We ran r²SCAN+rVV10 on monoclinic ScCuCsCl5 in #15 and found that its electron effective mass m* is 1.90 m_0.
When Li4CoCr3O8 in P2/m is calculated with DFT-HSE06, the maximum absolute local magnetic moment on Cr (atomic-sphere integration) is 2.44 μ_B.
We ran DFT-r2SCAN on orthorhombic AlRh2Sc8 in #44 and found that its mean net atomic charge of Sc from Bader analysis is 1.26 e, its mean net atomic charge of Rh from Bader analysis is -3.65 e and its mean net atomic charge of Al from Bader analysis is -2.76 e.
When wollastonite-2M (CaSiO3) is calculated with DFT-r2SCAN, the pressure coefficient of the band gap dE_g/dP is 37.2 meV/GPa, the calculated band gap volume deformation potential is -3.80 eV, the calculated dE_g^dir/d ln V is -4.17 eV and the bulk modulus of elasticity is 102 GPa. Experiment gives CaSiO3 (cubic perovskite, Pm-3m) a bulk modulus of 232 GPa (extrapolated to zero pressure, with K' = 4.8, multiple-anvil P-V-T).
When monoclinic Ga2S3 is calculated with GW (G0W0 from r²SCAN), the calculated smallest valence-to-conduction band separation at the same k-point is 3.37 eV, the quasiparticle renormalization factor Z at the VBM is 0.77, the spectral weight of the quasiparticle peak at the CBM is 0.80, the calculated Eg (with SOC) is 3.37 eV and the calculated Eg^dir (with SOC) is 3.37 eV. When it is measured, the band gap is 3.2 eV and the band gap is 3.4 eV.
We ran r²SCAN+rVV10 on triclinic IrLa6Br10 in #2 and found that its occupation n_4p per Br atom is 5.3 and its mean energy of the filled bromine 4p states measured from the valence band edge is -5.08 eV.
We ran DFT-r2SCAN on orthorhombic Al15Ir7Ti8 in #44 and found that its mean Bader basin volume V_Bader of Ti is 10.9 Å^3, its mean Bader basin volume V_Bader of Ir is 34.8 Å^3 and its mean Bader basin volume V_Bader of Al is 8.0 Å^3.
We ran DFT-r2SCAN on orthorhombic Zn3MgSr3 in #63 and found that its resistivity–mean free path product along the worst axis is 41.7 ×10⁻¹⁶ Ω m² and its spin polarization of the current is 8 %.
We ran DFT-r2SCAN on monoclinic VAgO2F2 in #11 and found that its conduction-band density-of-states effective mass is 4.8 m_0, its CB effective density of states at room temperature is 2.6e+20 cm⁻³, its energy separation to the next conduction band is 0.00 eV, its hole mass is 7.3 m_0, its valence-band density-of-states effective mass is 13 m_0 and its effective density of states for holes at room temperature is 1.2e+21 cm⁻³.
We ran DFT-r2SCAN on Ti4Zn3Al2 in C2/m and found that its largest spin magnetic moment in an atom-centered sphere is 0.85 μ_B.
When Mg8Rh2In in C2/m is calculated with DFT-r2SCAN, the bare plasma frequency ωpl is 4.63 eV, the root-mean-square Fermi velocity is 7.56 ×10⁵ m/s, the ρλ is 18.1 ×10⁻¹⁶ Ω m², the ħω_p,min is 4.15 eV, the largest principal plasma frequency is 5.02 eV and the ρλ product along the best axis is 16.1 ×10⁻¹⁶ Ω m².
We ran DFT-r2SCAN on orthorhombic IrBiY2O8 in #65 and found that its closest Ir–O contact distance is 1.90 Å, its closest Bi–O contact distance is 2.09 Å and its closest Y–O contact distance is 2.19 Å.